| Formula | Case | Functional | Remark | Result |
|---|---|---|---|---|
| (001) face of silicon (2×1 structure, rest of the surface covered with H) | band of the antisymmetric Si-H stretch of SiH3 bonded to Ge (4 modes per cell) at the reacting site after the step Si2H6(g) → SiH3* + SiH3* (at neighbouring atoms of two dimers in one row (bare Ge and bare Ge)), supercell cross-section 2.4 nm² | r²SCAN+rVV10 | not checked against measurements; this method's intensities are noisy on Si and Ge, and weak ones by twofold or more; the product may have lower forms | infrared intensity (per cell, field normal to the surface) 27 km/mol |
| gaseous InH2F | name: fluorodihydridoindium | ωB97X-D3(BJ) | - | In-H distance (center to ligand) 1.698 Å; In-F distance 1.964 Å; F-In-H angle 111 degrees; H-In-H angle 138 degrees |
| SiH₂Cl* dissociation to SiH₂* + Cl* at the (321) surface of molybdenum | - | harmonic transition-state theory on r²SCAN+rVV10//rev-vdW-DF2 | the same calculation in rev-vdW-DF2 missed its lab check on barriers; further bonds break past the saddle | log10 of the forward rate constant in s⁻¹ (200 °C) 10.8; log10 of the forward rate constant in s⁻¹ (300 °C) 11.1; log10 of the forward rate constant in s⁻¹ (400 °C) 11.3; log10 of the backward rate constant in s⁻¹ (300 °C, per site at unit coverages) 0.5 |
| an isolated pair of neutral Na and Rh atoms | lowest electronic state found, relative to the separate atoms | scalar-relativistic MP2 | not checked against measurements | interaction energy (1.3 Å apart) 19.62 eV; interaction energy (1.4 Å apart) 12.29 eV; interaction energy (1.5 Å apart) 7.857 eV; interaction energy (1.6 Å apart) 5.257 eV; interaction energy (1.8 Å apart) 1.994 eV; interaction energy (2 Å apart) 0.393 eV |
| amorphous HfO2 with 6.7 OH per nm² | reaction OH* + benzotriazole → C6H4N3* + H2O, 1.19 nm² cell | rev-vdW-DF2//r²SCAN+rVV10 | not checked against measurements; one patch of a glass that a learned potential made; other bonds change too | reaction energy (from the separated reactants to the adsorbed products) -0.99 eV; reaction energy (from the separated reactants to the separated products) 0.79 eV; desorption energy of the gaseous product 1.78 eV |
| amorphous In-Zn-O with In:Zn = 1:1 | In atom (neighbours O at 2.16, 2.19, 2.22, 2.22, 2.25 and 2.31 Å; nearest metal Zn at 3.33 Å; 5.82 Å from the defect) at an O vacancy (charge +1; the missing O was bonded to 4 In; nearest metals In at 1.9 Å, In at 2.2 Å, In at 2.7 Å, In at 2.7 Å and Zn at 3.1 Å) | r2SCAN | not checked against measurements; a learned potential made the glass; it may ionize in a larger cell; this method's Ga and In couplings were 30 to 70% too small in two measured radicals; the isotropic part lacks core polarization; this form is never the stable one in HSE06 | isotropic ¹¹⁵In hyperfine coupling 103 MHz; principal ¹¹⁵In hyperfine value (smallest in size) 102 MHz; principal ¹¹⁵In hyperfine value (middle in size) 102 MHz; principal ¹¹⁵In hyperfine value (largest in size) 106 MHz |
| elementary step Ta(NH)F* → Ta(HF)N* on the N termination of ε-TaN(101̄1) | - | r²SCAN+rVV10//rev-vdW-DF2 | this method puts whole depositions too far uphill | reaction energy (each species adsorbed separately) 3.23 eV |
| low-density amorphous InGaZnO₄ (4.75 g/cm³) | O atom (bonded to 1 Ga and 2 Zn; 3.12 Å from the defect) at an O vacancy holding one H (charge +1; as H on metal; the missing O was bonded to 1 In, 1 Ga and 1 Zn; nearest metals Zn at 1.8 Å, Ga at 2.2 Å, In at 2.2 Å, Ga at 3.2 Å and Zn at 3.7 Å) | r2SCAN | such values missed their lab check; a learned potential made the glass | quadrupole coupling C_Q of ¹⁷O 5.81 MHz; field-gradient asymmetry η 0.20 |
| Si–Si bond scission by HF₂⁻ in water for the silicon model cluster SiHF₂–SiH₃ | 3 additional explicit water molecules, 1 M etchant, associative pathway, not the lowest path found | PBE0-D3(BJ)/SMD//B3LYP-D4 | this method missed its lab check | Gibbs energy barrier at 25 °C (largest rise from the reactants or any minimum reached first) 64.4 kJ/mol |
| one excess Cu atom in organosilicate low-k dielectric (SiCOH) with 1/4 of bridges as CH₂ | electron chemical potential at midgap | r2SCAN | not checked against measurements; the glass is a bond-switching model | most stable charge state 1 e |
| amorphous indium gallium zinc oxide with an atomic ratio of In:Ga:Zn = 1:2:1 | Ga atom (bonded to 4 O; 3.17 Å from the defect) at interstitial H (charge -1; as a hydroxyl; nearest metals Ga at 2.3 Å, Zn at 2.3 Å, In at 2.6 Å, Ga at 2.8 Å and Ga at 3.0 Å) | LAK on r²SCAN geometries | such values missed their lab check; a learned potential made the glass; it may ionize in a larger cell; metals trap two of the electrons, and in HSE06 such forms are almost never as stable as charge +1 | quadrupole coupling C_Q of ⁷¹Ga 14.5 MHz |
| amorphous Ga2O3 | Ga atom (neighbours O at 1.86, 1.88, 1.88 and 1.90 Å; nearest metal Ga at 2.89 Å; 4.12 Å from the defect) at an O vacancy holding one H (charge 0; as H on metal; the missing O was bonded to 2 Ga; nearest metals Ga at 1.2 Å, Ga at 2.2 Å, Ga at 3.2 Å, Ga at 3.5 Å and Ga at 3.5 Å) | HSE06 on r²SCAN geometries | not checked against measurements; a learned potential made the glass; this method's Ga and In couplings were 30 to 70% too small in two measured radicals; the isotropic part lacks core polarization; this form is never the stable one in HSE06 | isotropic ⁶⁹Ga hyperfine coupling 86.0 MHz; principal ⁶⁹Ga hyperfine value (smallest in size) 83.0 MHz; principal ⁶⁹Ga hyperfine value (middle in size) 83.0 MHz; principal ⁶⁹Ga hyperfine value (largest in size) 91.0 MHz |